First-principles data

Crystal; System; Method; Remark; Result
clean TiN(100); "reaction [C5H7O2]* + Ru(EtCp)(NC4H4) → EtCp* + [C5H7O2]Ru(NC4H4)* (Ru(EtCp)(NC4H4) = (ethylcyclopentadienyl)(pyrrolyl)ruthenium) at a full inhibitor layer of acetylacetone (enol) (bound by Hacac → C5H7O2* + ½ H2; 3.4 per nm²), 1.78 nm² supercell, gas pressure 10 Pa"; transition-state theory on optB88-vdW//r2SCAN+rVV10; "not checked against measurements; from a constrained structure, not a true saddle; its electronic state is in doubt; the final products' energy is unknown; with estimated vibrations"; "common logarithm of the net per-site reaction rate in s⁻¹ at 150 °C, competition from other reactions ignored -73.1; common logarithm of the net per-site reaction rate in s⁻¹ at 250 °C, competition from other reactions ignored -59.4; common logarithm of the net per-site reaction rate in s⁻¹ at 350 °C, competition from other reactions ignored -50.0"
amorphous MoO3 with 4.1 OH per nm² (a model of molybdenum's native oxide); "reaction Ru(EtCp)2 → C14H17Ru* + H* (by C-H scission; Ru(EtCp)2 = bis(ethylcyclopentadienyl)ruthenium) at a full inhibitor layer of bis(dimethylamino)dimethylsilane (bound by SiMe2(NMe2)2 + H* → SiC4H12N* + C2H7N; 2.0 per nm²), less one molecule per cell,, 1.46 nm² cell"; HSE06-D3(BJ)//r2SCAN+rVV10; "not checked against measurements; from a constrained structure, not a true saddle; one patch of a glass that a learned potential made"; "saddle-point energy relative to the isolated reactants 0.11 eV; change in transition-state energy due to the inhibitor (inhibited − uninhibited, most favorable site on each) 0.11 eV"
clean (110) facet of W; "MoCl5 adsorbed on a full inhibitor layer of imidazole (bound by imidazole → C3H3N2* + ½ H2; 6.1 per nm²), surface cell area 1.48 nm²"; transition-state theory on r2SCAN+rVV10; "not checked against measurements; each molecule is taken to wait as the bound ion; the adsorbed precursor is ionized, so this holds only at about one per cell; with estimated vibrations"; "Arrhenius desorption activation energy of the intact molecule at 400 °C 3.19 eV; log10(ν_des / s⁻¹) for desorption of the intact molecule at 400 °C 16.8; log10[k_des,mol (s⁻¹)] at 250 °C -13.9; log10[k_des,mol (s⁻¹)] at 400 °C -7.0; log10[k_des,mol (s⁻¹)] at 550 °C -2.7"
clean (111) facet of Cu; "reaction Si(NCO)4 → Si(NCO)3* + NCO* at a full inhibitor layer of aniline (bound by aniline → C6H6N* + ½ H2; 5.4 per nm²), surface cell area 1.48 nm²"; r2SCAN+rVV10; "not checked against measurements; a surface atom is drawn up, over an unknown barrier; from a constrained structure, not a true saddle; its electronic state is in doubt"; "saddle-point energy relative to the isolated reactants 3.04 eV; activation energy E_a referenced to the adsorbed state 3.49 eV; change in transition-state energy due to the inhibitor (inhibited − uninhibited, most favorable site on each) 2.76 eV"